Q: What does r2SCAN+rVV10 give for the (001) surface plane of monoclinic BaGeSiS4 (space group P2_1/m, no. 11) (terminated by 2 S over BaGeSi, from the bulk band edges)?
A: The ionization energy is 5.6 eV.

Task: estimate the DD-RSH-CAM result for a sulfur vacancy (V_S) in monoclinic As2Se2S (space group C2/m, no. 12) (remark: further charges may be stable; From another starting structure this defect rearranged the whole cell, so a lower form exists, its energies are upper limits, and its levels may be wrong).
Answer: (+2/0) charge transition level above the VBM 0.51 eV and (+2/0) charge transition level below the CBM 0.52 eV

Q: What does r2SCAN with HSE06 band edges give for a magnesium atom occupying a gallium lattice site (Mg_Ga) in wurtzite GaAs (at the chemical potential limit most favorable to the defect)?
A: The formation energy for E_F in the middle of the band gap is 0.24 eV.

Task: estimate the r2SCAN+rVV10 with HSE06 band edges result for a carbon vacancy (V_C) in triclinic C4H8Li2O8 (space group P-1, no. 2) (2i, frac. coords. 0.38 0.84 0.17, atomic μ fixed by the host's decomposition phases) (remark: further charges may be stable).
Answer: energy of formation for net charge +2 with the electron chemical potential at the VBM -2.90 eV, energy of formation for net charge 0 with the electron chemical potential at the VBM 0.42 eV, energy of formation for net charge -1 with the electron chemical potential at the VBM 5.39 eV and energy of formation for net charge -2 with the electron chemical potential at the VBM 10.47 eV